| formula | symmetry | case | theory | remark | result |
|---|---|---|---|---|---|
| Al3Sc | Pm-3m | Zn on Sc's site, rich limits set by the pure elements or spontaneous vacancies, ignoring other compounds | r²SCAN | not checked against measurements | E_sol(Zn), Al-rich, μ_Zn = E_bulk(Zn) 0.95 eV; E_sol(Zn), Sc-rich, μ_Zn = E_bulk(Zn) 2.92 eV |
| wurtzite CoO(0001) with 5.7 bridging OH per nm² (a model of cobalt's native oxide) versus amorphous SiO2 with 4.1 OH per nm² | - | initial uptake of MoCl5 with no inhibitor, precursor at 10 Pa | transition-state theory on r2SCAN+rVV10 (no better than guessing on published processes) | this method missed its lab check on sticking probabilities; first steps on ideal surfaces, not a film's selectivity; one patch of a glass that a learned potential made; the slab has a lower form; this approach missed its lab check on selectivity; uptake on SiO2 may be too low; uptake on oxidised Co may be too high | decimal log of the ratio of uptake rates on oxidized Co and on SiO2 at 250 °C 1.0; decimal log of the ratio of uptake rates on oxidized Co and on SiO2 at 400 °C 1.8; decimal log of the ratio of uptake rates on oxidized Co and on SiO2 at 550 °C 2.2 |
| (2×1)-reconstructed Si(100) surface with each dimer atom capped by a single Br | - | band of the Si-Br stretch of Br bonded to Si (mixed with the motion of the slab's own bonds; 8 modes per cell), cell area 1.2 nm² | r2SCAN+rVV10 | not checked against measurements; this method's intensities are noisy on Si and Ge, and weak ones by twofold or more; less sure, as it couples to atoms that were held | IIR per cell (E ⊥ surface) 54 km/mol |
| the reaction Rh(cyclo[CH2CH2CHCHCH2CHCHCH])(acac)* → Rh(acac)* + cyclo[CH2CH2CHCHCH2CHCHCH]* on Rh(111) | - | acac: acetylacetonate | rev-vdW-DF2 | this method missed its lab check; the path may rise further; only an estimate, as no saddle converged | energy barrier for the surface reaction from the adsorbed initial state 1.68 eV |
| Si2=N• dangling bond near the Si3N4/polar Al0.25Ga0.75N interfaces | - | 2.7 Å into the amorphous Si3N4 from interface 1, the metal face, (0001), of Al0.25Ga0.75N against Si3N4, total charge 0, reaction: N• + H2 → N-H + H | r2SCAN+rVV10 + transition-state theory with a kT/h prefactor | one path at one site in one model; the released atom ends up bonded, not free; not checked against measurements | log10(k_forward [s⁻¹]), ZPE included, at 125 °C 10.6; log10(k_forward [s⁻¹]), ZPE included, at 400 °C 11.8; log10 of the ZPE-corrected reverse rate constant in s⁻¹ at 125 °C -6.8; log10 of the ZPE-corrected reverse rate constant in s⁻¹ at 400 °C 1.5 |
| amorphous InGaZnO4 (cooled at 3 K/ps) | - | Zn atom (bonded to 4 O; 3.47 Å from the defect) at interstitial H (charge -1; as H on metal; nearest metals Zn at 1.7 Å, In at 1.8 Å, In at 2.8 Å, Ga at 3.3 Å and Zn at 3.5 Å) | r²SCAN | not checked against measurements; a learned potential made the glass; usually not the lowest form at this charge; without the cell's charged background, about 0.2 eV higher per unit of positive charge; with the core hole its sign may differ | initial-state Zn 1s core-level shift (CLS) from the mean Zn binding energy in the defect-free film -0.27 eV; initial-state Zn 1s core-level binding energy shift relative to the same atom in the defect-free structure -0.25 eV |
| zirconium mononitride | No. 225 | vacancy-assisted Si migration, N-site substitutional–vacancy pair, vacancy also on the N site | optB86b-vdW on r2SCAN geometries | not checked against measurements | solute–vacancy binding energy (positive = attractive) 0.19 eV |
| clean (111) facet of Cu | - | reaction HfCp(NMe2)3 → Hf(C5H5)(NMe2)2* + NMe2* (HfCp(NMe2)3 = (cyclopentadienyl)tris(dimethylamido)hafnium) at a full inhibitor layer of trichloro(propyl)silane (bound by Si(nPr)Cl3 → SiC3H7Cl2* + Cl*; 2.0 per nm²), 1.48 nm² supercell | optB88-vdW//r2SCAN+rVV10 | not checked against measurements; an unconfirmed saddle; the inhibitors move aside, over an unknown barrier | transition-state level, with the zero of energy at the separated reactants 0.46 eV; surface reaction barrier starting from the adsorbed state 1.52 eV; shift of the transition-state energy by the inhibitor, inhibited less uninhibited surface, each at its best site 0.86 eV |
| amorphous Si3N4 with 4.3 × 10¹⁴ F/cm² and 4.3 × 10¹⁴ NH/cm² | - | reaction N-H* + SiMe3(NMe2) → N-SiMe3* + HNMe2 (SiMe3(NMe2) = (dimethylamino)trimethylsilane), 1.16 nm² supercell | r2SCAN+rVV10 | one patch of a glass that a learned potential made; the slab has a lower form | dTS(H–N) of the bond formed in the reaction 1.04 angstrom; dTS(Si–N) of the bond formed in the reaction 2.43 angstrom; dTS(N–H) of the bond cleaved in the reaction 1.86 angstrom; dTS(Si–N) of the bond cleaved in the reaction 1.91 angstrom; lower limit of the transition-state imaginary frequency 89 cm⁻¹; ZPE contribution to the energy of the transition state measured from the separated reactants 0.12 eV |
| clean (110) facet of Mo | - | reaction Mo(MeCp)(CO)2(NO) → O* + C8H7MoNO2* (Mo(MeCp)(CO)2(NO) = dicarbonyl(methylcyclopentadienyl)(nitrosyl)molybdenum) at a full inhibitor layer of bis(dimethylamino)dimethylsilane (bound by SiMe2(NMe2)2 → SiC6H17N2* + ½ H2; 2.0 per nm²), 1.54 nm² supercell | optB88-vdW//r2SCAN+rVV10 | not checked against measurements; a spectator ligand has slipped on or left its metal; the inhibitors move aside, over an unknown barrier | reaction energy from the separated reactants to the adsorbed products -2.97 eV |
| clean p(2×2)-reconstructed Ge(100) surface with asymmetric (buckled) dimers after uptake of 1.6 Br atoms/nm² | - | reaction 1/2 Br2(g) → Br(surface), 1.28 nm² surface cell | rev-vdW-DF2//r2SCAN+rVV10 | r2SCAN+rVV10 missed its lab check on metals | avg. reaction energy, zero to current coverage -1.78 eV |
| diruthenium phosphide | No. 62 | at the r2SCAN equilibrium geometry, lattice constants ordered b < a < c | r2SCAN with spin–orbit coupling + Boltzmann transport with a constant mean free path | the same calculation in r2SCAN missed its lab check; a component's sign depends on the scattering that is assumed | ordinary Hall effect (OHE) coefficient in a weak a-axis magnetic field at 295 K (negative for electrons) 1.98 ×10⁻¹⁰ m³/C; 295 K ordinary Hall coeff. (low field, B along b, − for electrons, + for holes) -6.53 ×10⁻¹⁰ m³/C; low-field ordinary Hall coefficient RH at 295 K for B ∥ c -0.970 ×10⁻¹⁰ m³/C; directionally averaged low-field Hall coefficient R0 at T = 295 K -1.84 ×10⁻¹⁰ m³/C |
| clean (0001) facet of Ru | - | H2O adsorbed on a full inhibitor layer of bis(dimethylamino)dimethylsilane (bound by SiMe2(NMe2)2 → SiC6H17N2* + ½ H2; 1.9 per nm²), 1.57 nm² supercell | r2SCAN+rVV10 | the reference surface relaxed to a lower form | d(H_ads–Ru_surf), shortest 2.65 angstrom; Bader net charge of the adsorbate -0.08 e |
| monoclinic zirconium dioxide | No. 14 | In substitutional on Zr, total magnetic moment 2 μB for q = +1 and 1 μB for q = 0 | HSE | the same atoms are lower as another defect; the host also self-traps holes; such energies were too low in their lab check | E_opt (vertical), hole photoionization to the valence band from charge +1 1.64 eV |
| BI3 adsorbed on hydroxylated α-Al2O3(0001), with 15.3 bridging OH per nm² | - | coverage 0.73 per nm², intact | r2SCAN+rVV10 | not checked against measurements; a bond of the surface opens | energy of adsorption, negative when adsorption is favorable -1.73 eV |
| gas-phase reaction MoCp(CO)2(NO) → MoCp(CO)2 + NO | - | - | a collision-limit estimate on ωB97M-V//PBE0-D3(BJ) | not checked against measurements; unsure, as CCSD(T) disagrees; a ground state's spin is unsure | log10 of the upper limit to the high-pressure-limit rate constant (s⁻¹) at 200 °C -14.3; log10 of the upper limit to the high-pressure-limit rate constant (s⁻¹) at 300 °C -8.5; log10 of the upper limit to the high-pressure-limit rate constant (s⁻¹) at 400 °C -4.4 |
| the reaction CH3I* → CH3* + I* on Mo/N-terminated β-Mo2N(001) | - | - | r2SCAN+rVV10//rev-vdW-DF2 | the same calculation in rev-vdW-DF2 missed its lab check; may include the slab's own magnetism | energy barrier for the surface reaction from the adsorbed initial state 0.07 eV; apparent activation energy relative to the gas-phase reactant -1.15 eV |
| an isolated pair of neutral Rh and Au atoms | - | lowest electronic state found, relative to the separate atoms | scalar-relativistic PBE0 | not checked against measurements | interatomic potential at 1.5 Å 27.95 eV; interatomic potential at 1.6 Å 17.28 eV; interatomic potential at 1.8 Å 5.602 eV; interatomic potential at 2 Å 0.637 eV; interatomic potential at 2.2 Å -1.422 eV; interatomic potential at 2.4 Å -2.106 eV |
| gaseous MoCl4I | - | name: tetrachloroiodomolybdenum | binary-encounter-Bethe (BEB) theory on Hartree-Fock orbitals with an ωB97M-V threshold | not checked against measurements; its ionization threshold is unsure; Hartree-Fock's electronic state may differ from DFT's | total cross section for ionization by electron impact at 10 eV 0.0764 Å²; total cross section for ionization by electron impact at 12 eV 0.520 Å²; total cross section for ionization by electron impact at 15 eV 2.77 Å²; total cross section for ionization by electron impact at 20 eV 7.90 Å²; total cross section for ionization by electron impact at 30 eV 14.5 Å²; total cross section for ionization by electron impact at 50 eV 19.5 Å² |
| third intermediate in the aqueous cleavage of the Ge-Si bond of GeHF2-SiH3 (a cluster model of SiGe) by F⁻ | - | 3 further explicit waters, etchant at 1 mol/L, associative path; at this point: with the bond broken and a new group on the center | ωB97M-V/SMD//B3LYP-D4 | - | net atomic charge of the germanium centre from intrinsic atomic orbitals 1.62 e; IAO-derived partial atomic charge on the Si being displaced -0.26 e; new-bond Ge–O Wiberg index 0.42 |
| SiFI3 adsorbed on Si-terminated NiSi2(111) | - | - | detailed balance with unit sticking on r2SCAN+rVV10//rev-vdW-DF2 | the same calculation in rev-vdW-DF2 missed its lab check on binding energies | log10(kd/s⁻¹) for desorption at 200 °C 10.9; log10(kd/s⁻¹) for desorption at 300 °C 11.9; log10(kd/s⁻¹) for desorption at 400 °C 12.6 |
| pristine Mo(110) compared to a-SiO2 with a surface OH density of 4.1 per nm² | - | initial uptake of (cyclopentadienyl)indium with no inhibitor, precursor partial pressure 10 Pa | transition-state theory on rev-vdW-DF2//r2SCAN+rVV10 (no better than guessing on published processes) | this method missed its lab check on sticking probabilities; first steps on ideal surfaces, not a film's selectivity; one patch of a glass that a learned potential made; the reference surface relaxed to a lower form; the slab has a lower form; this approach missed its lab check on selectivity; uptake on Mo(110) may be too high | log10 of the Mo(110)/SiO2 uptake rate ratio at 150 °C 3.1; log10 of the Mo(110)/SiO2 uptake rate ratio at 250 °C 3.1; log10 of the Mo(110)/SiO2 uptake rate ratio at 350 °C 3.1 |
| amorphous In-Ga oxide (In:Ga = 2:1) | - | O atom (bonded to 3 In and 1 Ga; 2.59 Å from the defect) at interstitial H (charge -1; as a hydroxyl; nearest metals Ga at 2.4 Å, In at 2.4 Å, Ga at 2.4 Å, In at 2.7 Å and Ga at 2.7 Å) | r²SCAN | such values missed their lab check; a learned potential made the glass; the structure isn't a minimum in HSE06; metals trap two of the electrons, and in HSE06 such forms are almost never as stable as charge +1; the sign means little, as η is near 1 | ¹⁷O C_Q -3.22 MHz; quadrupole asymmetry parameter η 0.97 |
| reaction Ir(acac)(CO)2* → Ir(CH3C(O)CC(CH3)O)(CO)2* + H* on Ir(111) precovered with 6.2 CH3 per nm² | - | 1.61 nm² cell, acac: acetylacetonate | RPBE//rev-vdW-DF2 | the barrier may be too high, as the path starts above the reactants' lowest state; the reactant is unbound in this method, so this means little | energy barrier for the surface reaction from the adsorbed initial state 3.05 eV |
| bulk MgCl2 | R-3m | etch reaction MgCl2(s) + H2O(g) → MgCl(OH)(g) + HCl(g) | rev-vdW-DF2//r2SCAN+rVV10 | only r2SCAN+rVV10 has a lab check's verdict | total reaction energy per atom removed 3.21 eV |
| AlH2Cl adsorbed on W(110) | - | - | RPBE//rev-vdW-DF2 | the same calculation in rev-vdW-DF2 missed its lab check on binding energies; some starts fell apart, so it may be short-lived | harmonic Gibbs free energy of adsorption at 10 Pa and 200 °C -1.64 eV; harmonic Gibbs free energy of adsorption at 10 Pa and 300 °C -1.39 eV; harmonic Gibbs free energy of adsorption at 10 Pa and 400 °C -1.14 eV |
| hydrogenated amorphous silicon-carbon alloy (a-SiC:H) with 42 at.% H (model composition Si40C44H60) | - | reaction Si-Si + NH3 → Si-NH2 + H-Si of one molecule with one Si-Si bond, for cleavage of one typical 2.33 Å bond between the Si under attack (bound to 1 H, 1 C, 2 Si) and the departing Si (bound to 3 C, 1 Si, at 99°, 103° and 114° to that bond) | transition-state theory on r2SCAN+rVV10 | not checked against measurements; the glass is a bond-switching model; other bonds change too; no tunnelling or back reaction | log10 prefactor (s⁻¹, incl. ZPE term, 900 °C) 11.8 |
| gallium(III) nitride | - | interstitial Al, direction-averaged, q = +3, n_def = 1e20 cm⁻³, carrier-phonon scattering not included | HSE06 (partly with r2SCAN force constants) + T-matrix and Boltzmann transport | the same calculation in r2SCAN missed its lab check on dopants that give free carriers; the defect's scattering is probably a little low | lattice thermal conductivity κL at 300 K for a boundary mean free path of 20 nm 12.8 W/m·K; lattice thermal conductivity κL at 300 K for a boundary mean free path of 100 nm 22.5 W/m·K; lattice thermal conductivity κL at 300 K for a boundary mean free path of 1000 nm 38.0 W/m·K |
| the first transition state in the aqueous cleavage of the Si-Si bond of SiH2(OH)-SiH2PH2 (a cluster model of phosphorus-doped silicon) by F⁻ | - | 3 further explicit waters, etchant at 1 mol/L, associative path; at this point: Si-F forms | ωB97M-V/SMD//B3LYP-D4 | - | WBI of the Si–Si bond to the leaving group 0.94; net atomic charge of the silicon centre from intrinsic atomic orbitals 0.90 e; IAO-derived partial atomic charge on the Si being displaced 0.34 e; Wiberg bond index (WBI) for the incipient Si–F bond 0.16 |
| FeSi-type ruthenium monosilicide | - | interstitial W, growth conditions chosen to minimise the dopant's formation energy, W chemical potential 0 eV referenced to the element | r2SCAN with HSE06 band edges | an unsure finite-size correction; a lower state may be missing; not checked against measurements | defect formation energy of the +4 charge state for EF at the valence band edge 6.39 eV; defect formation energy of the +3 charge state for EF at the valence band edge 6.58 eV; defect formation energy of the +2 charge state for EF at the valence band edge 6.45 eV; E_form (EF at midgap) 7.19 eV |
| gaseous RuCl2(CO)4⁺ | - | doublet, cation of: tetracarbonyldichlororuthenium | ωB97X-D3(BJ) | - | Ru partial atomic charge (Hirshfeld) 0.36 e; partial charge per Cl atom (Hirshfeld) 0.01 e; least positive net Hirshfeld charge on one coordinated CO 0.14 e; maximum Hirshfeld ligand charge q_max(CO) 0.17 e; Hirshfeld atomic spin population of ruthenium 0.01; Hirshfeld spin population on each Cl atom 0.50 |
| 4H polytype of SiC (P6₃mc) with tin substituted for 6.25% of its carbon atoms (3.0×10²¹ dopants per cm³) | - | neutral dopants periodically arranged on hexagonal sites (4 Si neighbors, symmetry 3m), undoped lattice constants from r2SCAN, SOC omitted | LAK on r2SCAN geometries | not checked against measurements; another form is close in energy, and other methods may prefer it; the doped cell is a semimetal | calculated mean energy of the third-lowest impurity band in the gap (above the valence band edge) 2.11 eV; calculated bottom of the third-lowest impurity band in the gap (above the valence band edge) 1.43 eV; calculated top of the third-lowest impurity band in the gap (above the valence band edge) 3.20 eV; filling of the third-lowest impurity band in the gap 82 %; share on Sn of the third-lowest impurity band in the gap 34 %; share on Sn's neighbors of the third-lowest impurity band in the gap 24 % |